First-principles data

orthorhombic Sr2HfTe4 (Pbam, orthorhombic); PBEsol; volume per atom: 33.7 Å³/atom